Simulation summary

revPBE gives HfPd2 in I4/mmm an average DOS within approximately ±0.4 eV of the Fermi level of 0.525 states/eV per atom.
LDA gives Bi substituting for Sn in CdSnP2 in R3m (1 in 7) (remark: doubtful) an average DOS within approximately ±0.4 eV of the Fermi level of 0.200 states/eV per atom.
r2SCAN+D3(BJ) gives neutral interstitial hydrogen in PdTaNbS6 in Cm (supercell size: 27 atoms) an average DOS within approximately ±0.4 eV of the Fermi level of 0.155 states/eV per atom.
LDA predicts that RhPt in P4/mmm has an average DOS within approximately ±0.4 eV of the Fermi level of 1.566 states/eV per atom, a Drude ħω_p (rms average over x, y and z) of 9.192 eV, a bare in-plane plasma frequency ω_p,ab of 9.047 eV, a free-carrier plasma energy in the c direction of 9.474 eV, a direction-averaged ρλ of 3.213 10⁻¹⁶ Ω m² and an in-plane ρλ product of 3.289 10⁻¹⁶ Ω m².